* tetragonal Mg2TiIn4 (I4/mmm): r2SCAN bulk modulus 62 GPa